When TiMoN2 (P-6m2, No. 187) is calculated with DFT-PBEsol, the Debye temperature from elastic wave velocities is 755.3 K.

We ran DFT-PBEsol on cubic AlAs and found that its Hill shear modulus is 39.39 GPa, its Young's modulus (Voigt–Reuss–Hill average) is 100.0 GPa, its stiffness matrix element C11 is 107.8 GPa, its stiffness matrix element C12 is 54.52 GPa, its stiffness matrix element C44 is 51.23 GPa and its VRH Poisson's ratio is 0.269. In experiments on it, the shear modulus is 42.4 GPa, the Young's modulus is 116 GPa, the C11 is 120.5 GPa (cubic, 298 K), the C12 is 57.2 GPa (zinc blende, 300 K), the C44 is 59.5 GPa (zinc blende, 300 K) and the Poisson's ratio is 0.3 (zincblende).